Relaxed structures from a DFT study of Ca on Ga's site next to Hf on Ga's site in Ga2O3 (C2/m)

They can include metastable forms and reference structures, such as a clean host or a free molecule. Learned potentials proposed many of the starting structures, and made any amorphous part.

A periodic cell (CaGa66HfO102, charge +1, net moment 1 μB), relaxed in HSE06:
170
Lattice="-3.3664 -4.563 -11.2802 -1.3865 -12.168 5.6401 -10.8923 6.084 -5.6401" pbc="T T T"
Ga -13.563 1.513 -15.259
O -13.085 -4.57 -13.494
O -13.092 -1.523 -13.49
O -13.087 1.531 -13.49
Ga -10.208 -3.052 -12.946
Ga -10.189 -0.007 -12.945
O -9.206 -4.568 -12.649
O -9.218 -1.537 -12.64
Ga -13.436 -6.083 -12.332
Ga -13.429 -3.045 -12.34
Ga -13.41 0.005 -12.337
O -11.54 -6.095 -11.656
O -11.553 -3.043 -11.655
O -11.538 0.006 -11.653
O -5.406 -4.567 -11.637
O -7.452 -6.092 -10.964
O -13.611 -7.617 -10.936
O -13.611 -4.563 -10.941
O -7.459 -3.061 -10.925
O -13.603 -1.514 -10.931
Ga -11.761 -10.679 -10.255
Ga -11.737 -4.543 -10.27
Ga -11.744 -7.614 -10.25
Ga -5.577 -6.09 -10.218
Ga -5.552 -3.051 -10.233
Ga -11.734 -1.5 -10.248
Ga -11.727 1.529 -10.225
Ga -8.883 -9.182 -9.882
O -9.81 -7.62 -9.862
O -3.665 -6.091 -9.901
O -9.829 -4.532 -9.932
O -9.831 -1.498 -9.923
O -9.817 1.514 -9.921
Ga -8.832 -6.062 -9.749
Ga -8.835 -3.004 -9.691
Ga -8.837 0.005 -9.598
O -12.125 -6.063 -9.151
O -12.068 -12.182 -9.069
O -12.103 -9.16 -9.127
O -5.886 -4.559 -9.074
O -12.093 -3.021 -9.103
O -5.895 -1.541 -9.064
O -12.069 0.01 -9.073
O -12.042 3.056 -9.069
O -5.94 -7.615 -9.039
O -8.312 -9.484 -8.087
O -8.277 -5.915 -8.029
O -8.374 -2.907 -7.905
O -8.376 -12.239 -7.81
O -8.361 0.045 -7.836
Ga -11.789 -6.084 -7.365
Ga -5.456 -13.692 -7.292
Ga -5.43 -10.659 -7.29
Ga -11.704 -9.152 -7.341
Ga -5.388 -7.603 -7.269
Ga -5.386 -4.554 -7.312
Ga -11.695 -2.993 -7.326
Ga -5.456 -1.518 -7.29
Ga -11.608 0.017 -7.299
Ga -11.591 3.05 -7.294
O -10.584 -10.62 -7.057
O -10.844 -7.591 -7.118
O -10.746 -4.563 -7.069
O -4.453 -12.179 -7.024
O -4.435 -9.145 -7.024
O -4.421 -6.072 -7.02
O -4.442 -3.02 -7.007
O -10.632 -1.517 -7.015
O -10.612 1.527 -7.004
O -10.603 4.566 -7.012
Ga -8.684 -13.756 -6.678
Ca -8.73 -7.675 -6.742
Hf -8.731 -4.521 -6.725
Ga -2.546 -3.037 -6.677
Ga -8.716 -1.424 -6.664
Ga -8.697 1.557 -6.674
Ga -8.706 -10.814 -6.549
O -6.789 -13.706 -5.988
O -6.786 -10.681 -6.013
O -12.965 -9.152 -5.982
O -12.991 -6.058 -5.966
O -6.729 -4.523 -6.009
O -6.808 -1.512 -6.004
O -6.8 1.524 -5.997
O -6.642 -7.617 -5.907
O -2.711 -4.566 -5.284
O -2.708 -1.518 -5.275
O -8.862 0.022 -5.271
O -8.857 3.041 -5.276
O -8.853 -12.245 -5.228
O -8.824 -9.337 -5.213
O -8.833 -5.961 -5.19
O -8.869 -2.948 -5.246
Ga -6.923 -12.199 -4.561
Ga -6.928 -9.149 -4.573
Ga -13.086 -7.6 -4.589
Ga -6.917 -6.118 -4.557
Ga -6.923 -3.011 -4.576
Ga -6.957 0.012 -4.592
Ga -6.967 3.038 -4.589
O -5.03 -15.213 -4.265
O -5.015 -12.185 -4.265
O -11.147 -7.608 -4.309
O -11.191 -4.54 -4.293
O -5.026 -3.033 -4.263
O -11.219 -1.493 -4.26
O -5.049 -0.001 -4.268
O -11.193 1.528 -4.26
O -5.017 -9.151 -4.239
O -5.021 -6.088 -4.236
Ga -4.033 -13.703 -3.967
Ga -4.028 -10.665 -3.965
Ga -10.195 -9.15 -3.976
Ga -4.042 -7.62 -3.983
Ga -10.217 -6.065 -3.951
Ga -4.044 -4.562 -3.993
Ga -10.234 -3.008 -3.958
Ga -4.045 -1.511 -3.991
Ga -10.205 0.011 -3.975
Ga -10.193 3.044 -3.978
O -7.259 -4.548 -3.457
O -7.246 -10.679 -3.422
O -7.313 -7.624 -3.414
O -7.282 -1.51 -3.435
O -7.304 1.517 -3.435
O -3.559 -13.681 -2.194
O -3.579 -10.655 -2.185
O -9.747 -9.117 -2.203
O -3.587 -7.618 -2.2
O -9.74 -6.074 -2.194
O -3.567 -4.563 -2.227
O -9.73 -3.04 -2.208
O -3.57 -1.525 -2.226
O -3.582 1.492 -2.212
Ga -6.845 -4.555 -1.683
Ga -6.832 -1.522 -1.665
Ga -6.837 -10.646 -1.644
Ga -6.843 -7.6 -1.642
O -5.853 -12.171 -1.355
O -5.856 -9.121 -1.353
O -5.848 -6.072 -1.374
O -11.989 -4.561 -1.38
O -5.842 -3.044 -1.348
Ga -10.084 -7.6 -1.053
Ga -3.921 -6.09 -1.084
Ga -3.906 -3.043 -1.095
Ga -3.916 -0.02 -1.067
Ga -3.962 -12.168 -1.02
Ga -3.958 -9.129 -1.03
Ga -10.082 -4.556 -1.046
O -8.201 -7.614 -0.366
O -2.053 -6.077 -0.353
O -8.177 -4.559 -0.378
O -2.079 -9.102 -0.346
O -2.039 -3.04 -0.349
O -10.257 -6.099 0.349
O -4.081 -4.556 0.297
O -4.119 -10.63 0.377
O -4.119 -7.583 0.382
Ga -2.201 -4.549 1.05
Ga -2.227 -10.636 1.063
Ga -2.241 -7.59 1.054
O -6.485 -6.138 1.321
O -6.447 -9.13 1.386
Ga -5.459 -10.647 1.664
Ga -5.45 -7.621 1.693
O -2.524 -12.168 2.212
O -2.558 -9.114 2.216
O -2.59 -6.051 2.225
Ga -2.085 -12.166 3.989

A periodic cell (CaGa66HfO102), relaxed in HSE06:
170
Lattice="-3.3664 -4.563 -11.2802 -1.3865 -12.168 5.6401 -10.8923 6.084 -5.6401" pbc="T T T"
Ga -13.549 1.519 -15.257
O -13.092 -4.571 -13.499
O -13.1 -1.525 -13.491
O -13.092 1.53 -13.483
Ga -10.213 -3.055 -12.951
Ga -10.205 -0.016 -12.943
O -9.21 -4.567 -12.653
O -9.225 -1.542 -12.65
Ga -13.442 -6.085 -12.332
Ga -13.446 -3.048 -12.342
Ga -13.424 0.001 -12.332
O -11.541 -6.091 -11.662
O -11.56 -3.045 -11.661
O -5.401 -4.562 -11.639
O -11.557 -0.007 -11.65
O -7.45 -6.082 -10.96
O -13.601 -7.615 -10.934
O -13.615 -4.562 -10.941
O -7.459 -3.056 -10.928
O -13.613 -1.522 -10.93
Ga -11.737 -4.546 -10.276
Ga -11.735 -1.501 -10.253
Ga -11.731 -10.675 -10.248
Ga -11.716 -7.624 -10.247
Ga -5.567 -6.084 -10.218
Ga -5.547 -3.04 -10.241
Ga -11.727 1.529 -10.227
O -9.796 -7.637 -9.871
O -3.652 -6.08 -9.907
O -9.829 -4.535 -9.938
O -9.827 -1.493 -9.932
O -9.826 1.516 -9.904
Ga -8.841 -6.076 -9.752
Ga -8.811 -9.199 -9.662
Ga -8.836 -3.005 -9.695
Ga -8.815 0.013 -9.636
O -12.118 -6.065 -9.155
O -12.076 -12.187 -9.072
O -12.104 -9.161 -9.122
O -5.874 -4.548 -9.077
O -12.087 -3.023 -9.108
O -5.897 -1.528 -9.078
O -12.079 0.008 -9.079
O -12.053 3.054 -9.067
O -5.905 -7.597 -9.049
O -8.223 -9.42 -7.979
O -8.266 -5.907 -8.038
O -8.376 -2.911 -7.908
O -8.362 0.045 -7.857
O -8.361 -12.246 -7.843
Ga -11.789 -6.088 -7.366
Ga -5.448 -13.691 -7.295
Ga -5.46 -10.657 -7.304
Ga -11.687 -9.163 -7.336
Ga -5.413 -7.607 -7.268
Ga -5.382 -4.551 -7.313
Ga -11.686 -2.995 -7.332
Ga -5.455 -1.513 -7.305
Ga -11.61 0.017 -7.308
Ga -11.598 3.049 -7.293
O -10.854 -7.59 -7.1
O -10.741 -4.566 -7.072
O -4.456 -12.175 -7.022
O -10.628 -10.648 -7.029
O -4.451 -9.146 -7.025
O -4.428 -6.076 -7.019
O -4.44 -3.014 -7.011
O -10.628 -1.516 -7.03
O -10.614 1.527 -7.012
O -10.603 4.563 -7.012
Ca -8.721 -7.696 -6.764
Ga -8.689 -13.725 -6.68
Ga -8.684 -10.72 -6.686
Hf -8.724 -4.532 -6.725
Ga -2.545 -3.035 -6.673
Ga -8.712 -1.423 -6.679
Ga -8.7 1.553 -6.686
O -6.785 -13.713 -5.997
O -6.766 -10.702 -5.986
O -12.968 -9.151 -5.98
O -12.992 -6.054 -5.965
O -6.724 -4.514 -6.01
O -6.805 -1.507 -6.015
O -6.803 1.521 -6.001
O -6.636 -7.596 -5.885
O -8.851 -12.22 -5.276
O -2.717 -4.563 -5.278
O -8.855 -2.953 -5.251
O -2.708 -1.514 -5.27
O -8.863 0.02 -5.282
O -8.858 3.039 -5.277
O -8.819 -9.325 -5.192
O -8.827 -5.952 -5.181
Ga -6.937 -12.177 -4.593
Ga -6.944 -9.151 -4.576
Ga -13.085 -7.605 -4.589
Ga -6.919 -3.017 -4.576
Ga -6.957 0.01 -4.602
Ga -6.971 3.037 -4.591
Ga -6.916 -6.121 -4.545
O -5.02 -15.209 -4.264
O -5.018 -12.187 -4.256
O -11.153 -7.612 -4.296
O -11.183 -4.549 -4.294
O -5.022 -3.03 -4.265
O -11.189 -1.513 -4.287
O -5.049 0 -4.266
O -11.188 1.53 -4.276
O -5.026 -9.147 -4.231
O -5.016 -6.08 -4.23
Ga -4.025 -13.697 -3.967
Ga -4.039 -10.663 -3.968
Ga -10.188 -9.153 -3.977
Ga -4.049 -7.618 -3.977
Ga -10.211 -6.075 -3.951
Ga -4.041 -4.557 -3.975
Ga -10.215 -3.022 -3.96
Ga -4.043 -1.509 -3.98
Ga -10.213 0.008 -3.982
Ga -10.198 3.044 -3.98
O -7.251 -10.679 -3.413
O -7.316 -7.624 -3.403
O -7.246 -4.547 -3.442
O -7.283 -1.509 -3.443
O -7.31 1.512 -3.44
O -3.558 -13.678 -2.191
O -3.579 -10.653 -2.187
O -9.75 -9.115 -2.199
O -3.587 -7.613 -2.197
O -9.74 -6.078 -2.192
O -3.577 -4.557 -2.206
O -9.727 -3.043 -2.207
O -3.574 -1.524 -2.215
O -3.588 1.5 -2.209
Ga -6.826 -4.556 -1.659
Ga -6.835 -1.52 -1.672
Ga -6.835 -10.647 -1.644
Ga -6.84 -7.604 -1.638
O -5.842 -6.082 -1.382
O -11.982 -4.563 -1.378
O -5.841 -3.033 -1.358
O -5.852 -12.17 -1.349
O -5.853 -9.124 -1.349
Ga -3.928 -6.084 -1.052
Ga -3.917 -3.046 -1.059
Ga -3.917 -0.012 -1.064
Ga -3.963 -12.164 -1.018
Ga -3.953 -9.123 -1.032
Ga -10.082 -7.601 -1.046
Ga -10.073 -4.559 -1.041
O -2.07 -9.109 -0.353
O -8.198 -7.617 -0.364
O -2.05 -6.082 -0.369
O -8.178 -4.56 -0.379
O -2.039 -3.035 -0.348
O -4.092 -4.56 0.339
O -4.117 -10.63 0.38
O -4.109 -7.597 0.375
O -10.244 -6.098 0.351
Ga -2.215 -7.602 1.045
Ga -2.221 -10.642 1.061
Ga -2.215 -4.558 1.063
O -6.467 -6.129 1.312
O -6.452 -9.134 1.375
Ga -5.459 -10.643 1.667
Ga -5.455 -7.618 1.67
O -2.523 -12.17 2.214
O -2.538 -9.125 2.21
O -2.499 -6.093 2.192
Ga -2.08 -12.166 3.99

A periodic cell (CaGa66HfO102, charge +1, net moment 1 μB), relaxed in DD-r2SCAN (26.5% exact exchange):
170
Lattice="-3.3153 -4.5262 -11.2031 -1.3831 -12.0698 5.6015 -10.7797 6.0349 -5.6015" pbc="T T T"
Ga -13.404 1.502 -15.154
O -12.929 -4.532 -13.401
O -12.937 -1.509 -13.399
O -12.933 1.521 -13.398
Ga -10.094 -3.026 -12.858
Ga -10.074 -0.005 -12.857
O -9.096 -4.529 -12.562
O -9.106 -1.523 -12.556
Ga -13.279 -3.019 -12.255
Ga -13.261 0.007 -12.252
Ga -13.285 -6.033 -12.247
O -11.407 -6.044 -11.57
O -5.332 -4.53 -11.553
O -11.421 -3.016 -11.572
O -11.407 0.008 -11.57
O -13.467 -7.555 -10.865
O -7.365 -6.043 -10.892
O -13.467 -4.524 -10.871
O -7.371 -3.037 -10.853
O -13.46 -1.5 -10.862
Ga -11.636 -10.593 -10.184
Ga -11.619 -7.551 -10.178
Ga -11.61 -4.504 -10.2
Ga -5.483 -3.026 -10.163
Ga -11.608 -1.486 -10.18
Ga -11.601 1.518 -10.155
Ga -5.509 -6.041 -10.147
O -9.722 -4.494 -9.857
O -9.724 -1.484 -9.853
O -9.709 1.503 -9.851
Ga -8.788 -9.107 -9.828
O -9.706 -7.556 -9.788
O -3.616 -6.04 -9.83
Ga -8.73 -6.012 -9.684
Ga -8.73 -2.977 -9.625
Ga -8.732 0.006 -9.531
O -11.984 -9.086 -9.064
O -12.009 -6.011 -9.091
O -11.949 -12.083 -9.005
O -5.877 -7.555 -8.977
O -5.82 -4.521 -9.01
O -11.974 -2.994 -9.043
O -5.83 -1.528 -9.002
O -11.948 0.01 -9.011
O -11.922 3.032 -9.006
O -8.214 -9.409 -8.04
O -8.166 -5.866 -7.979
O -8.269 -2.874 -7.853
O -8.275 -12.139 -7.758
O -8.259 0.048 -7.783
Ga -11.589 -9.081 -7.291
Ga -11.682 -6.031 -7.316
Ga -5.327 -4.516 -7.261
Ga -11.584 -2.963 -7.278
Ga -5.397 -13.581 -7.241
Ga -5.368 -10.574 -7.243
Ga -5.329 -7.541 -7.221
Ga -5.398 -1.504 -7.241
Ga -11.49 0.019 -7.25
Ga -11.475 3.026 -7.244
O -10.741 -7.527 -7.073
O -4.395 -12.082 -6.978
O -10.468 -10.533 -7.015
O -4.379 -9.071 -6.979
O -4.365 -6.023 -6.975
O -10.641 -4.524 -7.026
O -4.387 -2.993 -6.961
O -10.518 -1.504 -6.971
O -10.497 1.516 -6.96
O -10.488 4.53 -6.967
Ca -8.64 -7.612 -6.703
Hf -8.64 -4.481 -6.683
Ga -8.588 -13.644 -6.631
Ga -2.51 -3.011 -6.629
Ga -8.62 -1.409 -6.618
Ga -8.602 1.547 -6.628
Ga -8.613 -10.729 -6.502
O -6.709 -10.596 -5.972
O -6.65 -4.485 -5.961
O -6.731 -1.497 -5.959
O -6.724 1.514 -5.952
O -6.712 -13.595 -5.943
O -12.831 -9.078 -5.936
O -6.566 -7.557 -5.865
O -12.859 -6.006 -5.917
O -2.681 -4.528 -5.252
O -8.763 -12.149 -5.195
O -8.734 -9.264 -5.182
O -8.743 -5.915 -5.156
O -8.777 -2.919 -5.212
O -2.677 -1.505 -5.241
O -8.771 0.024 -5.238
O -8.767 3.019 -5.244
Ga -12.957 -7.538 -4.558
Ga -6.886 0.013 -4.56
Ga -6.895 3.015 -4.559
Ga -6.85 -12.1 -4.531
Ga -6.856 -9.074 -4.544
Ga -6.847 -6.068 -4.528
Ga -6.852 -2.985 -4.544
O -11.039 -7.546 -4.275
O -11.079 -4.502 -4.26
O -4.976 -15.089 -4.232
O -4.961 -12.085 -4.232
O -4.965 -9.078 -4.207
O -4.969 -6.038 -4.202
O -4.974 -3.007 -4.228
O -11.106 -1.48 -4.228
O -4.997 0 -4.235
O -11.081 1.518 -4.228
Ga -3.994 -7.558 -3.956
Ga -3.995 -4.524 -3.965
Ga -3.996 -1.498 -3.962
Ga -10.085 3.02 -3.95
Ga -3.982 -13.591 -3.938
Ga -3.976 -10.578 -3.936
Ga -10.088 -9.074 -3.949
Ga -10.111 -6.016 -3.923
Ga -10.125 -2.983 -3.929
Ga -10.097 0.012 -3.946
O -7.179 -10.592 -3.399
O -7.245 -7.562 -3.391
O -7.193 -4.509 -3.432
O -7.215 -1.496 -3.409
O -7.237 1.507 -3.411
O -3.512 -13.568 -2.177
O -3.531 -10.568 -2.168
O -9.643 -9.042 -2.189
O -3.541 -7.557 -2.186
O -9.634 -6.023 -2.179
O -3.521 -4.526 -2.211
O -9.623 -3.015 -2.192
O -3.525 -1.511 -2.21
O -3.536 1.481 -2.196
Ga -6.784 -4.517 -1.673
Ga -6.769 -1.508 -1.654
Ga -6.775 -10.558 -1.634
Ga -6.78 -7.537 -1.632
O -5.789 -6.021 -1.366
O -11.871 -4.524 -1.373
O -5.795 -12.07 -1.348
O -5.797 -9.046 -1.347
O -5.783 -3.019 -1.339
Ga -3.88 -6.041 -1.076
Ga -3.864 -3.017 -1.087
Ga -3.875 -0.018 -1.057
Ga -3.924 -12.068 -1.009
Ga -3.918 -9.053 -1.02
Ga -9.985 -7.538 -1.046
Ga -9.983 -4.519 -1.038
O -8.121 -7.552 -0.36
O -8.095 -4.522 -0.369
O -2.058 -9.026 -0.337
O -2.03 -6.027 -0.348
O -2.016 -3.015 -0.343
O -10.164 -6.048 0.342
O -4.044 -4.518 0.292
O -4.085 -10.542 0.372
O -4.084 -7.519 0.375
Ga -2.221 -7.527 1.049
Ga -2.183 -4.515 1.043
Ga -2.21 -10.549 1.057
O -6.431 -6.09 1.316
O -6.391 -9.054 1.38
Ga -5.407 -10.559 1.655
Ga -5.396 -7.558 1.681
O -2.514 -12.068 2.199
O -2.546 -9.039 2.202
O -2.574 -6.004 2.21
Ga -2.077 -12.068 3.963

A periodic cell (CaGa66HfO102), relaxed in DD-r2SCAN (26.5% exact exchange):
170
Lattice="-3.3153 -4.5262 -11.2031 -1.3831 -12.0698 5.6015 -10.7797 6.0349 -5.6015" pbc="T T T"
Ga -13.389 1.508 -15.153
O -12.937 -4.533 -13.406
O -12.945 -1.512 -13.4
O -12.938 1.519 -13.391
Ga -10.099 -3.029 -12.863
Ga -10.09 -0.015 -12.855
O -9.098 -4.528 -12.567
O -9.113 -1.529 -12.565
Ga -13.297 -3.022 -12.258
Ga -13.293 -6.035 -12.246
Ga -13.275 0.001 -12.248
O -11.408 -6.04 -11.577
O -5.327 -4.524 -11.555
O -11.428 -3.019 -11.578
O -11.425 -0.005 -11.568
O -13.457 -7.552 -10.863
O -7.362 -6.031 -10.888
O -13.471 -4.524 -10.871
O -7.371 -3.032 -10.856
O -13.47 -1.508 -10.86
Ga -11.605 -10.587 -10.179
Ga -11.59 -7.562 -10.176
Ga -11.61 -4.508 -10.207
Ga -5.478 -3.014 -10.17
Ga -11.608 -1.488 -10.186
Ga -11.601 1.517 -10.158
Ga -5.499 -6.034 -10.149
O -9.721 -4.497 -9.864
O -9.72 -1.479 -9.862
O -9.689 -7.575 -9.797
O -3.603 -6.029 -9.837
O -9.719 1.505 -9.833
Ga -8.738 -6.027 -9.688
Ga -8.706 -9.124 -9.597
Ga -8.731 -2.979 -9.63
Ga -8.71 0.015 -9.569
O -11.984 -9.086 -9.059
O -12 -6.015 -9.095
O -11.954 -12.086 -9.01
O -5.841 -7.536 -8.989
O -5.808 -4.509 -9.014
O -11.967 -2.997 -9.048
O -5.834 -1.515 -9.015
O -11.958 0.008 -9.018
O -11.933 3.03 -9.005
O -8.154 -5.859 -7.99
O -8.116 -9.354 -7.928
O -8.271 -2.879 -7.857
O -8.258 -12.148 -7.789
O -8.261 0.047 -7.803
Ga -5.403 -10.57 -7.256
Ga -11.571 -9.091 -7.286
Ga -11.681 -6.035 -7.318
Ga -5.322 -4.514 -7.263
Ga -11.574 -2.966 -7.285
Ga -5.398 -1.499 -7.255
Ga -11.492 0.019 -7.26
Ga -5.389 -13.579 -7.245
Ga -5.356 -7.545 -7.222
Ga -11.481 3.026 -7.244
O -10.749 -7.525 -7.054
O -4.4 -12.075 -6.977
O -10.511 -10.561 -6.984
O -4.397 -9.072 -6.981
O -4.374 -6.028 -6.975
O -10.636 -4.527 -7.03
O -4.385 -2.987 -6.966
O -10.513 -1.503 -6.986
O -10.499 1.516 -6.968
O -10.489 4.527 -6.967
Ca -8.628 -7.635 -6.727
Hf -8.632 -4.493 -6.683
Ga -8.592 -13.614 -6.633
Ga -8.587 -10.634 -6.637
Ga -2.509 -3.009 -6.626
Ga -8.616 -1.408 -6.633
Ga -8.604 1.542 -6.64
O -6.707 -13.602 -5.951
O -6.644 -4.476 -5.961
O -6.728 -1.492 -5.969
O -6.726 1.511 -5.956
O -6.688 -10.617 -5.94
O -12.833 -9.077 -5.934
O -12.859 -6.004 -5.918
O -6.56 -7.535 -5.841
O -8.76 -12.122 -5.242
O -8.729 -9.253 -5.162
O -2.687 -4.526 -5.247
O -8.764 -2.924 -5.217
O -2.677 -1.501 -5.237
O -8.772 0.023 -5.249
O -8.767 3.017 -5.245
O -8.736 -5.908 -5.148
Ga -6.864 -12.079 -4.561
Ga -12.957 -7.543 -4.559
Ga -6.886 0.012 -4.571
Ga -6.899 3.015 -4.56
Ga -6.872 -9.077 -4.546
Ga -6.846 -6.07 -4.515
Ga -6.848 -2.991 -4.544
O -11.045 -7.55 -4.263
O -11.071 -4.511 -4.262
O -11.077 -1.5 -4.256
O -4.967 -15.084 -4.231
O -4.965 -12.088 -4.222
O -4.973 -9.074 -4.197
O -4.964 -6.03 -4.196
O -4.969 -3.003 -4.231
O -4.996 0.002 -4.233
O -11.076 1.519 -4.245
Ga -10.082 -9.078 -3.95
Ga -3.994 -1.495 -3.951
Ga -10.104 0.009 -3.954
Ga -10.09 3.021 -3.953
Ga -3.974 -13.585 -3.938
Ga -3.988 -10.577 -3.94
Ga -4 -7.556 -3.95
Ga -10.105 -6.026 -3.924
Ga -3.992 -4.519 -3.947
Ga -10.107 -2.997 -3.932
O -7.185 -10.593 -3.389
O -7.248 -7.562 -3.381
O -7.18 -4.508 -3.417
O -7.216 -1.494 -3.418
O -7.243 1.503 -3.416
O -3.511 -13.565 -2.174
O -3.531 -10.567 -2.171
O -9.645 -9.04 -2.186
O -3.54 -7.552 -2.183
O -9.636 -6.027 -2.178
O -3.531 -4.52 -2.191
O -9.622 -3.017 -2.191
O -3.528 -1.511 -2.2
O -3.541 1.489 -2.194
Ga -6.772 -1.506 -1.661
Ga -6.774 -10.559 -1.633
Ga -6.777 -7.541 -1.628
Ga -6.763 -4.519 -1.648
O -5.783 -6.032 -1.375
O -11.864 -4.525 -1.372
O -5.793 -12.07 -1.343
O -5.794 -9.05 -1.343
O -5.781 -3.007 -1.349
Ga -3.875 -3.02 -1.051
Ga -3.876 -0.011 -1.055
Ga -3.924 -12.065 -1.008
Ga -3.913 -9.049 -1.023
Ga -9.983 -7.539 -1.04
Ga -3.887 -6.035 -1.045
Ga -9.974 -4.521 -1.033
O -8.117 -7.554 -0.358
O -2.027 -6.032 -0.364
O -8.097 -4.523 -0.371
O -2.048 -9.035 -0.346
O -2.017 -3.01 -0.343
O -10.151 -6.047 0.345
O -4.056 -4.522 0.333
O -4.082 -10.543 0.373
O -4.073 -7.534 0.368
Ga -2.196 -7.54 1.037
Ga -2.203 -10.556 1.054
Ga -2.196 -4.521 1.053
O -6.411 -6.078 1.308
O -6.395 -9.057 1.369
Ga -5.406 -10.555 1.657
Ga -5.4 -7.554 1.661
O -2.513 -12.072 2.2
O -2.526 -9.051 2.195
O -2.483 -6.045 2.176
Ga -2.072 -12.067 3.963

A periodic cell (CaGa66HfO102), relaxed in r2SCAN:
170
Lattice="-3.3555 -4.5596 -11.2827 -1.3864 -12.1589 5.6413 -10.8701 6.0794 -5.6413" pbc="T T T"
Ga -13.512 1.52 -15.258
O -13.046 -4.567 -13.501
O -13.054 -1.523 -13.494
O -13.046 1.531 -13.485
Ga -10.193 -3.051 -12.957
Ga -10.184 -0.013 -12.949
O -9.185 -4.561 -12.659
O -9.2 -1.539 -12.657
Ga -13.412 -6.08 -12.335
Ga -13.416 -3.044 -12.346
Ga -13.394 0.002 -12.336
O -11.511 -6.085 -11.657
O -11.531 -3.04 -11.658
O -5.383 -4.558 -11.635
O -11.527 -0.004 -11.647
O -7.433 -6.076 -10.967
O -13.575 -7.607 -10.943
O -13.59 -4.557 -10.949
O -7.442 -3.054 -10.935
O -13.588 -1.52 -10.939
Ga -11.707 -10.664 -10.25
Ga -11.713 -4.542 -10.279
Ga -11.711 -1.5 -10.256
Ga -11.691 -7.617 -10.248
Ga -5.553 -6.078 -10.219
Ga -5.533 -3.037 -10.241
Ga -11.704 1.527 -10.229
O -9.776 -7.631 -9.859
O -3.642 -6.074 -9.906
O -9.809 -4.53 -9.932
O -9.807 -1.491 -9.928
O -9.806 1.516 -9.902
Ga -8.818 -6.071 -9.756
Ga -8.784 -9.192 -9.661
Ga -8.81 -3.001 -9.695
Ga -8.79 0.015 -9.634
O -12.11 -6.059 -9.158
O -12.067 -12.175 -9.075
O -12.096 -9.152 -9.123
O -5.907 -7.591 -9.052
O -5.874 -4.542 -9.078
O -12.078 -3.021 -9.111
O -5.9 -1.526 -9.079
O -12.07 0.007 -9.082
O -12.046 3.051 -9.069
O -8.179 -9.417 -7.982
O -8.227 -5.9 -8.045
O -8.34 -2.906 -7.91
O -8.326 0.045 -7.858
O -8.323 -12.235 -7.844
Ga -11.778 -6.081 -7.37
Ga -5.44 -13.68 -7.299
Ga -5.454 -10.648 -7.309
Ga -11.668 -9.155 -7.34
Ga -5.407 -7.601 -7.274
Ga -5.375 -4.547 -7.315
Ga -11.67 -2.99 -7.337
Ga -5.448 -1.51 -7.309
Ga -11.59 0.017 -7.314
Ga -11.578 3.047 -7.298
O -10.835 -7.58 -7.101
O -10.722 -4.563 -7.079
O -4.443 -12.165 -7.029
O -10.601 -10.638 -7.036
O -4.44 -9.139 -7.032
O -4.417 -6.071 -7.026
O -4.429 -3.01 -7.017
O -10.603 -1.515 -7.037
O -10.588 1.526 -7.019
O -10.578 4.56 -7.02
Ca -8.702 -7.689 -6.779
Ga -8.668 -13.713 -6.682
Ga -8.663 -10.71 -6.686
Hf -8.71 -4.53 -6.735
Ga -2.537 -3.031 -6.674
Ga -8.692 -1.422 -6.68
Ga -8.679 1.552 -6.688
O -6.766 -13.701 -5.991
O -6.749 -10.692 -5.981
O -12.939 -9.143 -5.974
O -12.964 -6.049 -5.957
O -6.708 -4.514 -6.003
O -6.787 -1.505 -6.009
O -6.785 1.521 -5.996
O -6.622 -7.59 -5.884
O -8.834 -12.21 -5.282
O -2.715 -4.56 -5.286
O -8.839 -2.949 -5.259
O -2.706 -1.513 -5.276
O -8.847 0.023 -5.288
O -8.842 3.039 -5.285
O -8.804 -9.314 -5.203
O -8.814 -5.95 -5.192
Ga -6.923 -12.168 -4.592
Ga -6.932 -9.142 -4.579
Ga -13.062 -7.599 -4.588
Ga -6.906 -6.112 -4.55
Ga -6.909 -3.014 -4.578
Ga -6.945 0.012 -4.601
Ga -6.958 3.037 -4.592
O -5.01 -15.195 -4.26
O -5.009 -12.177 -4.25
O -11.136 -7.605 -4.291
O -11.163 -4.545 -4.29
O -5.015 -3.026 -4.259
O -11.167 -1.513 -4.285
O -5.04 0.001 -4.261
O -11.166 1.53 -4.274
O -5.018 -9.14 -4.226
O -5.009 -6.074 -4.225
Ga -4.009 -13.685 -3.964
Ga -4.025 -10.654 -3.965
Ga -10.164 -9.144 -3.977
Ga -4.037 -7.611 -3.976
Ga -10.186 -6.07 -3.951
Ga -4.029 -4.552 -3.973
Ga -10.188 -3.021 -3.96
Ga -4.031 -1.507 -3.978
Ga -10.188 0.009 -3.98
Ga -10.172 3.043 -3.979
O -7.254 -10.67 -3.415
O -7.318 -7.616 -3.408
O -7.25 -4.541 -3.442
O -7.286 -1.506 -3.443
O -7.312 1.514 -3.441
O -3.534 -13.665 -2.189
O -3.553 -10.645 -2.186
O -9.712 -9.108 -2.201
O -3.562 -7.607 -2.198
O -9.703 -6.072 -2.194
O -3.552 -4.553 -2.207
O -9.69 -3.04 -2.207
O -3.55 -1.522 -2.215
O -3.562 1.5 -2.209
Ga -6.817 -4.551 -1.663
Ga -6.826 -1.517 -1.675
Ga -6.828 -10.636 -1.647
Ga -6.832 -7.596 -1.645
O -5.84 -12.159 -1.354
O -5.841 -9.116 -1.355
O -5.829 -6.076 -1.387
O -11.957 -4.559 -1.384
O -5.827 -3.029 -1.359
Ga -3.918 -6.079 -1.054
Ga -3.907 -3.043 -1.06
Ga -3.907 -0.011 -1.065
Ga -3.956 -12.154 -1.016
Ga -3.945 -9.115 -1.032
Ga -10.061 -7.595 -1.049
Ga -10.053 -4.555 -1.043
O -8.179 -7.61 -0.359
O -2.042 -6.076 -0.364
O -8.159 -4.556 -0.372
O -2.063 -9.103 -0.346
O -2.032 -3.032 -0.343
O -10.229 -6.091 0.344
O -4.087 -4.555 0.334
O -4.114 -10.621 0.374
O -4.104 -7.59 0.369
Ga -2.211 -7.596 1.045
Ga -2.219 -10.633 1.065
Ga -2.211 -4.554 1.062
O -6.458 -6.123 1.32
O -6.443 -9.125 1.381
Ga -5.446 -10.634 1.671
Ga -5.439 -7.611 1.674
O -2.539 -12.161 2.216
O -2.552 -9.117 2.211
O -2.507 -6.09 2.191
Ga -2.082 -12.157 3.989
